Computed values

tetragonal PbVO3 | HSE06 | calculated band gap 3.3 eV
TlTaF8 (thallium tantalum fluoride) in C2/m | HSE06 | calculated E_g^dir 4.31 eV | calculated band gap including spin-orbit coupling 4.26 eV
Ni4TaW3O16 (nickel tantalum tungsten oxide) in P2 | r2SCAN (remark: the magnetic order is undecided) | net magnetization 0.3 μ_B/atom
copper germanium telluride in Imm2, (031) facet | r2SCAN | E_surf 0.4 J m⁻²
AgInSi2O6 in C2/c | r2SCAN | ΔE_f -2.3 eV/atom
Ti8C2N5 in P4_12_12 | r2SCAN | G 175 GPa | elastic modulus 425 GPa
RbBaCuSnSe4 in I-4, (130) facet | r2SCAN (remark: may be polar) | E_surf 0.3 J m⁻²
Ta21Se4S3 in Cm | r2SCAN | theoretical density 13.28 g/cm3 | energy above the convex hull of competing phases 53 meV atom⁻¹ | cohesive energy of the solid 7.06 eV/atom | total DOS at the Fermi energy 0.57 per eV per atom
K3Mo4O12 in R-3 | r2SCAN+U | K_0 26 GPa
MgPtTeO6 in P6_322 | r2SCAN | ΔE_f -1.3 eV/atom
barium metaniobate in P4, (120) facet | r2SCAN (remark: may be polar) | E_surf 1.0 J m⁻²
ScHf5N8 (scandium hafnium nitride) in C2/m | r2SCAN | net magnetization 0.0 μ_B/atom